{"compound": "Zn5S2Se3", "space_group": "I-4m2", "system": "biaxially strained by +1.5% in the (100) plane", "method": "Stillinger-Weber (force field)", "strain-induced change in total energy [meV atom⁻¹]": 3.737, "mean in-plane normal stress in the tension-positive convention [GPa]": 1.825}
{"compound": "In2GaAsSb2", "space_group": "P3m1", "system": "uniaxially strained by +2% along [1-100]", "method": "PET-OMat-S (machine-learned potential)", "strain-induced change in total energy [meV atom⁻¹]": 2.307, "uniaxial normal stress (compression negative) [GPa]": 1.153}
{"compound": "Mg2CdZnSe4", "space_group": "Pm", "system": "-1% uniaxial strain along [100]", "method": "PET-MAD-S 1.6 (machine-learned potential)", "strain-induced change in total energy [meV atom⁻¹]": 0.539, "uniaxial normal stress (compression negative) [GPa]": -0.662}
{"compound": "SrCaTi2O6", "space_group": "I-42m", "system": "ε_biax = +1.6% in the (001) plane, all other strains zero", "method": "rigid-ion Morse (force field)", "strain-induced change in total energy [meV atom⁻¹]": 6.599, "mean in-plane normal stress in the tension-positive convention [GPa]": 5.444}
{"compound": "t-hafnia", "system": "biaxially strained by -1.6% in the (001) plane", "method": "PBE", "strain-induced change in total energy [meV atom⁻¹]": 10.88, "mean in-plane normal stress in the tension-positive convention [GPa]": -9.601}
{"compound": "A-type lanthana", "system": "uniaxially strained by -1% along [0001]", "method": "PBE", "strain-induced change in total energy [meV atom⁻¹]": 0.541, "uniaxial normal stress (compression negative) [GPa]": -0.904}
{"compound": "ScSb3Se4Te2", "space_group": "R3m", "system": "ε_biax = +1% in the (0001) plane, all other strains zero", "method": "LDA", "strain-induced change in total energy [meV atom⁻¹]": 1.944, "mean in-plane normal stress in the tension-positive convention [GPa]": 1.140}
{"compound": "Ta2AsP", "space_group": "Imm2", "system": "-0.5% biaxial strain in the (001) plane", "method": "PET-OMat-S (machine-learned potential)", "strain-induced change in total energy [meV atom⁻¹]": 0.870, "mean in-plane normal stress in the tension-positive convention [GPa]": -1.714}
{"compound": "TiWSi4", "space_group": "Amm2", "system": "-2% uniaxial strain along [100]", "method": "PET-MAD-S 1.6 (machine-learned potential)", "strain-induced change in total energy [meV atom⁻¹]": 2.706, "uniaxial normal stress (compression negative) [GPa]": -2.944}
{"compound": "Ba2ZrTiO6", "space_group": "P4/mmm", "system": "+1% strain along the [001] axis, no transverse cell relaxation", "method": "rigid-ion Morse (force field)", "strain-induced change in total energy [meV atom⁻¹]": 1.274, "uniaxial normal stress (compression negative) [GPa]": 2.892}
{"compound": "NbMoO4", "system": "sheet, +3.6% biaxial strain in its plane", "method": "PBEsol", "strain-induced change in total energy [meV atom⁻¹]": 55.50, "average in-plane stress (tensile positive) [N/m]": 9.792}
{"compound": "Sr2WO5", "space_group": "Pnma", "system": "biaxially strained by +1% in the (001) plane", "method": "PBE", "strain-induced change in total energy [meV atom⁻¹]": 1.100, "mean in-plane normal stress in the tension-positive convention [GPa]": 1.383}